First-principles data

## BN (space group F-43m), Mg on B's site next to a vacancy of N, charge +1, spin 1/2, about C3v symmetry, nucleus: B with 4 N at 1.54 to 1.61 Å, 2.37 Å from the atom with the most spin, mean of 6 alike
HSE06 results
remark: in a test radical the isotropic part was over 25% off the all-electron value
isotropic ¹¹B hyperfine coupling constant: 5.34 MHz
dipolar hyperfine coupling T of ¹¹B (A∥ = a_iso + 2T): 1.00 MHz